DFT results

Formula; Space group; System; Theory; Remark; Result
NaSbP2S6; P21; -; a photodiode's simulation (drift-diffusion, with HSE06's gap and AMSET on r2SCAN's bands); -; "photodiode bandwidth 0.24 GHz; bandwidth-efficiency product 0.24 GHz; saturation current density 24.6 A/cm²; quantum efficiency at 355 nm 100 %"
beta-GeS2; P21/c, No. 14; -; a photodiode's simulation (drift-diffusion, with HSE06's gap and AMSET on r2SCAN's bands); -; "photodiode bandwidth 3.44 GHz; bandwidth-efficiency product 3.44 GHz; saturation current density 217.6 A/cm²; quantum efficiency at 213 nm 100 %"
Hg2TeO5; Pna21, No. 33; -; a photodiode's simulation (drift-diffusion, with HSE06's gap and AMSET on r2SCAN's bands); -; "photodiode bandwidth 3.23 GHz; bandwidth-efficiency product 3.23 GHz; saturation current density 423.5 A/cm²; quantum efficiency at 193 nm 100 %"
ilmenite-type TlSbO3; -; -; a photodiode's simulation (drift-diffusion, with HSE06's gap and carriers and r2SCAN+rVV10's spectrum); for evenly absorbed light, since the calculation absorbs none; "photodiode bandwidth 3.53 GHz; saturation current density 1862.4 A/cm²"
CsPaO3; Pm-3m, No. 221; -; a photodiode's simulation (drift-diffusion, with HSE06's gap and AMSET on r2SCAN's bands); -; "photodiode bandwidth 0.69 GHz; bandwidth-efficiency product 0.12 GHz; saturation current density 517.2 A/cm²; quantum efficiency at 266 nm 18 %"
LaY7O12; C2/c, No. 15; -; a photodiode's simulation (drift-diffusion, with HSE06's gap and AMSET on r2SCAN's bands); -; "photodiode bandwidth 5.76 GHz; bandwidth-efficiency product 5.36 GHz; saturation current density 2187.8 A/cm²; quantum efficiency at 213 nm 93 %"
Sr2ThO4; Pbam; -; a photodiode's simulation (drift-diffusion, with HSE06's gap and AMSET on r2SCAN's bands); for evenly absorbed light, since the calculation absorbs none; "photodiode bandwidth 1.39 GHz; saturation current density 667.7 A/cm²"
CuGa2AsS2; I-4m2, No. 119; wavelength: 355, thickness: 2000, diameter: 50, bias: 3, gap: HSE06, bands: hse06; a photodiode's simulation (drift-diffusion, with HSE06's gap and carriers and r2SCAN+rVV10's spectrum); -; "photodiode bandwidth 15.69 GHz; quantum efficiency at 355 nm 100 %; bandwidth-efficiency product 15.69 GHz; saturation current density 739.7 A/cm²"